Calculated properties

near-interface dangling-bond defect on a Si atom bonded to three C atoms, in SiO2 on the polar (0001)/(000-1) surfaces of 4H-SiC, 0.8 Å into the 4H-SiC from interface 1, the Si face, (0001), of 4H-SiC against SiO2, total charge 0, reaction: Si-H + H′2 → Si-H′ + HH′ by RPBE (remark: one path at one site in one model; an end point may not be fully relaxed; the reactants have a lower arrangement; the products have a lower arrangement; the same calculation in HSE06 missed its lab check) → reaction energy (final less initial state) 0.00 eV